Computed values

Compound	Symmetry	Case	Functional	Result	measured
Sb2SiO5	C2/c, #15	(30-2) face	r2SCAN+rVV10	surface energy 0.79 J/m²	-
cesium cadmium telluride (Cs2Cd3Te4)	Ibam, #72	temperature: 300, mass of: Cs, mass: 39.0	Boltzmann equation in r2SCAN+rVV10, with Cs's mass set to 39	mean lattice thermal conductivity at 300 K by the Boltzmann equation in r2SCAN, with one element's mass changed 0.62 W/(m K); lattice thermal conductivity in its best direction at 300 K by the Boltzmann equation in r2SCAN, with one element's mass changed 0.72 W/(m K); lattice thermal conductivity in its worst direction at 300 K by the Boltzmann equation in r2SCAN, with one element's mass changed 0.48 W/(m K); ratio of the best direction's lattice thermal conductivity to the worst's at 300 K by the Boltzmann equation in r2SCAN, with one element's mass changed 1.52; mean lattice thermal conductivity with one isotope of each element at 300 K by the Boltzmann equation in r2SCAN, with one element's mass changed 0.62 W/(m K); mean width of the phonons, as a share of their frequency, at 300 K by the Boltzmann equation in r2SCAN, with one element's mass changed 4.10 %	-
GST-124 (GeSb2Te4)	Cmmm, #65	no spin	r2SCAN+rVV10	formation energy -0.01 eV per atom	GeSb2Te4 (layered tetradymite-like, R-3m): formation enthalpy = -79.14 kJ/mol (298 K, silver-saturated, extrapolated from 455-505 K, EMF of galvanic cells)
Li2PbSe3	Cmc21	(201) surface	r2SCAN+rVV10	surface energy 0.37 J/m²	-
ZnSi2Se	Pmn21, #31	temperature: 300, grain: 20	Boltzmann equation in PET-MAD, on a structure that the potential relaxed and DFT didn't	mean lattice thermal conductivity at 300 K by the Boltzmann equation in a learned potential 11.34 W/(m K); lattice thermal conductivity in its best direction at 300 K by the Boltzmann equation in a learned potential 16.08 W/(m K); lattice thermal conductivity in its worst direction at 300 K by the Boltzmann equation in a learned potential 8.20 W/(m K); ratio of the best direction's lattice thermal conductivity to the worst's at 300 K by the Boltzmann equation in a learned potential 1.96; mean lattice thermal conductivity with one isotope of each element at 300 K by the Boltzmann equation in a learned potential 11.88 W/(m K); mean width of the phonons, as a share of their frequency, at 300 K by the Boltzmann equation in a learned potential 0.69 %	-
cesium nickel gallium oxide (Cs2NiGaO4)	I-4, #82	-	r2SCAN+U	volume 17.7 Å³ per atom	-
zinc titanium nitride (ZnTi6N4)	Cmcm, #63	(130) face	DFT (r2SCAN)	work function 3.50 eV	-
Nb2OTe4Cl10	P-1, #2	-	hybrid DFT (HSE06)	theoretical least direct gap 1.61 eV	-
full-Heusler Fe2TiSn	-	-	r2SCAN+rVV10	density 8.48 g/cm³; cohesive energy 4.68 eV/atom; states at Fermi level 0.04 per eV per atom	-
Ti2PoO6	Pnma, #62	(001) face	DFT (r2SCAN)	surface energy 0.91 J/m²	-
Mg3ZnO4	Pm-3m	temperature: 300	DFT (r2SCAN)	lattice thermal conductivity in its best direction at 300 K by the Boltzmann equation in r2SCAN 23.03 W/(m K); mean lattice thermal conductivity with one isotope of each element at 300 K by the Boltzmann equation in r2SCAN 23.91 W/(m K); share of the heat-carrying phonons' scattering that is by four-phonon collisions at 300 K by the Boltzmann equation in r2SCAN 8.8 %; free path beyond which half of the heat is carried at 300 K by the Boltzmann equation in r2SCAN 148.5 nm; lattice thermal conductivity along a at 300 K by the Boltzmann equation in r2SCAN 23.03 W/(m K); lattice thermal conductivity along b at 300 K by the Boltzmann equation in r2SCAN 23.03 W/(m K)	-
NaBiSnB12C7N12H16	P1	-	hybrid DFT (HSE06)	theoretical least direct gap 0.93 eV	-